| crystal | space group | case | functional | remark | result |
|---|---|---|---|---|---|
| orthorhombic TaTi2Al6 | C222 | under an applied pressure of 20 GPa | r2SCAN | - | volume 14.5 Å^3/atom |
| monoclinic ordered Ge0.5Si2.5N4 | Pm | uniaxial strain ε = -1.5% along [010] | PET-MAD-S 1.6 (machine-learned potential) | - | volume 10.6 Å^3/atom |
| ScAlN2 | P4/mmm | - | LAK | - | calculated band gap 1.44 eV |
| monoclinic W7Co | C2/m | - | r2SCAN | not the ground state | volumetric mass density 18.08 g/cm3; mean nearest-neighbor separation 2.703 Å; a-axis lattice constant 5.434 Å; unit-cell edge length b 8.857 Å; c-axis lattice parameter 5.445 Å; β angle of the conventional unit cell 109.4 degrees |
| rutile titanium dioxide | P42/mnm | -3% biaxial strain parallel to (100) | r2SCAN | - | ΔE vs. the undeformed cell 19.89 meV/atom; mean in-plane stress σ∥ (positive = tensile) -10.26 GPa |
| orthorhombic Fe2PtPd2Ni3 | Pmm2 | - | EAM (force field) | - | volume 12.5 Å^3/atom |
| LuNbS6 | - | sheet, +3% uniaxial strain in its plane, at right angles to a shortest lattice vector | PBEsol | - | lateral strain ε_lat (in-plane) -0.235 % |
| trigonal ZrSi7C8 | P3m1 | - | HSE06@PBE | - | calculated band gap 1.75 eV |